Calculated properties

RbCdSbBr2Cl4 (C2, monoclinic) by r2SCAN meta-GGA → shear modulus (Hill average) 4.84 GPa, Young's modulus (Hill average) 13.06 GPa, energy of mixing from RbCdSbCl6 and RbCdSbBr6 in the P312 structure -1.603 meV/atom, Poisson's ratio (Hill average) 0.348, longitudinal speed of sound in a polycrystal 2.495 km/s, transverse speed of sound in a polycrystal 1.204 km/s
indium scandium aluminum oxide InScAl2O6 (Cm, monoclinic) by HSE03 → theoretical band gap 3.58 eV
zinc copper aluminum telluride ZnCu2Al2Te6 (P1, triclinic) by DFT-LDA → density of states within about 0.4 eV of the Fermi level 0.451 states/eV per atom
Sc4HfZr3Ir4Co4 (P-43m, cubic) by PET-OMat-S (machine-learned potential) → transverse speed of sound in a polycrystal 2.462 km/s, elastic Debye temperature 320.6 K
Pd-Cu-Sn compound Pd5CuSn2 (Pbam, orthorhombic), neutral interstitial N atom, 32-atom cell, from the pure elements by DFT-LDA (remark: doubtful: it includes the strain energy of another functional's geometry) → defect formation energy 2.00 eV
Mg2SiTe4 (I-42m, tetragonal), Te-site As, 1 in 20 by r2SCAN meta-GGA → net spin moment of the cell 1 μB, largest spin moment on one atom 0.369 μB
Nb5BGe3 (P6_3/mcm, hexagonal), neutral vacancy on the Nb sublattice (17-fold site), 36-atom cell by HSE06 hybrid DFT → density of states within about 0.4 eV of the Fermi level 0.372 states/eV per atom
Sr3Al2SnO9 (P-3m1), neutral H interstitial, 45-atom cell, from the pure elements by DFT (PBEsol) → defect formation energy -1.60 eV
FeSeS (P2_1/c, monoclinic), S-site P, 1 in 8 by HSE06 hybrid DFT → substitution energy 0.63 eV
AlB2N3 (P63/mcm) by HSE06 hybrid DFT → theoretical band gap 4.35 eV
Mo2S2SeTe (Cm, monoclinic), 2D slab, 2 layers by DFT-LDA → theoretical smallest direct gap 0.921 eV
tetragonal lead(II) titanate, Pb-site Ru, 1 in 8 by DFT (PBEsol) → substitution energy 3.41 eV